Task: estimate the r2SCAN+D3(BJ)+SOC result for PtZn7Ag (space group Fmm2) (remark: doubtful: it includes the strain energy of another functional's geometry).
Answer: energy of mixing from PtZn8 and PtAg8 in the I4/mmm structure -16.71 meV/atom

Q: What does HISS give for PtZn4Ag4 (space group Cm) (remark: doubtful: the cell and its end members may not have kept one structure)?
A: The energy of mixing from PtZn8 and PtAg8 in the I4/mmm structure is -50.53 meV/atom.